Simulation summary

Compound; Case; Functional; Smallest distance between an aluminum atom and any copper atom [angstrom]; min. Al-Al interatomic distance, d_min [angstrom]; GB expansion along the plane normal, referenced to the clean GB [angstrom]
Al at the Σ11 (332)[1-10] symmetric tilt grain boundary in fcc Cu; substituting for Cu, 3.34 solute atoms per nm²; r²SCAN; 2.53; 2.53; 0.05